We ran HSE06 hybrid DFT on LaCeCu2Ge2 (space group P-6m2, no. 187) and found that its density of states N(E) averaged over approximately EF ± 0.4 eV is 0.239 states/eV per atom, its spin polarisation in the vicinity of the Fermi level is 14.14 % and its largest atomic spin magnetic moment is 1.002 μB. When Ta3NiO8 (space group Cm) is calculated with r2SCAN+rVV10, the net magnetic moment μ is 0.17 μB/atom. We ran HSE06 hybrid DFT on BaSr3O3 (space group Imm2, no. 44) ((001)-plane biaxial strain: +1%) and found that its computed E_gap is 0.61 eV. We ran WC on SrCaFeGeO6 (space group I-4m2, no. 119) and found that its net magnetic moment μ is 0.39 μB/atom. We ran rVV10 on TaNbC2 (space group C2/m) and found that its computed E_gap is 0.00 eV. When Na6CrNi5O12 (space group P-1) is calculated with PBE+U, the formation enthalpy is -1.50 eV per atom. When titanium sesquisulfide (space group R-3, no. 148) (-1.5% axial strain in the [11-20] direction) is calculated with r2SCAN meta-GGA, the mean lateral strain ε_lat is 0.345 %. We ran DFT (PBEsol) on TaVO5 (space group Pmc21, no. 26) ((001)-plane biaxial strain: +4.5%) and found that its computed E_gap is 1.41 eV. When Fe6Co5Ni (space group Immm, no. 71) is calculated with MACE-MPA-0 (machine-learned potential), the modulus of rigidity (Hill average) is 96.05 GPa, the Young's modulus (Voigt–Reuss–Hill average) is 248.6 GPa, the Poisson's ratio νH in the Hill approximation is 0.294, the polycrystalline longitudinal sound velocity is 6.353 km s⁻¹, the aggregate shear-wave velocity VS is 3.430 km s⁻¹ and the Debye temperature ΘD from the average sound velocity is 502.5 K. When MgCdPb2O4 (space group Pmm2, no. 25) is calculated with r2SCAN+rVV10, the absorption edge at α = 10 μm⁻¹ is 2.344 eV, the reflectance R at λ = 589 nm is 23.37 %, the n at 589 nm is 2.871, the Im(ñ) at 589 nm is 0.022, the n at 193 nm is 1.863 and the Im(ñ) at 193 nm is 1.386. When Ni5In2Bi (space group I4/mmm, no. 139) is calculated with RPA@r2SCAN, the formation enthalpy is 0.07 eV per atom. We ran DFT (PBEsol) on SrCr2NiF8 (space group Cmmm, no. 65) and found that its lowest Γ-point phonon frequency excluding acoustic modes (imaginary reported as negative) is -191.3 1/cm. When LiVTe2 (space group P63/mmc, no. 194) (in the LiNbTe2 lattice) is calculated with r2SCAN meta-GGA, the computed E_gap is 0.19 eV. When Al3Ga4P6As (space group R3m, no. 160) is calculated with r2SCAN meta-GGA, the conduction-band effective mass is 0.38 m_e. When CsHg (space group Pm-3m, no. 221) is calculated with r2SCAN meta-GGA, the computed E_gap is 0.00 eV. We ran DFT-LDA on V4GaPb (space group P4/mmm, no. 123) and found that its formation enthalpy is -0.01 eV per atom. When Hf3PdCoCuAl3 (space group P-6, no. 174) is calculated with BEEF-vdW, the volume per atom is 16.5 Å³/atom. We ran HSE06 hybrid DFT on Ge3Si3N8 (space group C2) (on the lattice of Sn3Si3N8) and found that its conduction-band effective mass is 0.26 m_e. We ran rVV10 on C8H7Cl4N2O2 (space group P21/m, no. 11) (pressure: 4.5 GPa) (remark: without LO-TO splitting) and found that its highest optical phonon frequency at Γ is 3438 1/cm. When zeta-Ti4N3 is calculated with DFT (PBEsol), the formation enthalpy is -1.76 eV per atom. When monoclinic lanthanum tantalate is calculated with WC, the computed E_gap is 3.41 eV. We ran DFT (PBEsol) on Ag12In3Bi (space group Im-3m, no. 229) (-1.2% axial strain in the [001] direction) and found that its volume per atom is 18.2 Å³/atom. When Zr4C3P (space group R-3m, no. 166) is calculated with WC (remark: doubtful: it includes the strain energy of another functional's geometry), the formation enthalpy is -1.10 eV per atom. We ran r2SCAN meta-GGA on copper(II) pyroarsenate (space group C2/m, no. 12) and found that its shortest center-to-vertex distance in the Cu coordination polyhedron is 1.919 Å and its longest Cu–X distance (X = first-shell neighbor) is 1.982 Å. When Mn4Co3Fe (space group P4/mmm) is calculated with DFT (PBEsol), the volume per atom is 11.0 Å³/atom. We ran HSE06 hybrid DFT on CoAg2Cu (space group P4/mmm) and found that its density of states N(E) averaged over approximately EF ± 0.2 eV is 0.255 states/eV per atom and its largest atomic spin magnetic moment is 2.321 μB. When Cd5SSeTe3 (space group Cm) (+3% biaxial strain in the (001) plane) is calculated with DFT (PBEsol), the volume per atom is 31.4 Å³/atom. We ran PET-MAD-S 1.6 (machine-learned potential) on In5GaAlN7 (space group R3m, no. 160) (-1% axial strain in the [0001] direction) and found that its strain energy is 1.371 meV atom⁻¹ and its uniaxial stress (tension positive) is -3.822 GPa. When SrCu2O2 (space group I41/amd, no. 141) ((100)-plane biaxial strain: +1.5%) is calculated with DFT (PBEsol), the volume per atom is 14.5 Å³/atom. When Ga2BN3 (space group Imm2, no. 44) is calculated with evGW@r2SCAN, the computed E_gap is 4.40 eV. We ran HSE06 hybrid DFT on BaTa2S6 (space group C2/m, no. 12) ((100)-plane biaxial strain: +2%) and found that its volume per atom is 27.7 Å³/atom. When InGa2AlP2N2 (space group P2, no. 3) (+2% axial strain in the [010] direction) is calculated with AM05, the computed E_gap is 0.00 eV.